First-principles data

We ran HSE06 on Mg<sub>3</sub>MoO<sub>6</sub> (space group R-3, #148) (carriers: electrons) and found that its HSE06 electron effective mass along the lightest direction is 2.92 mₑ, its m<sub>e</sub>* (HSE06, heaviest direction) is 3.37 mₑ, its assured conduction-band density of states effective mass at the HSE06 level is 6.01 mₑ, its HSE06 Fermi surface complexity factor for electrons is 3.6, its assured electron complexity factor (HSE06) is 3.6 and its smallest HSE06-calculated vertical energy difference between the electron band and the next band near the CB edge is 0.02 eV.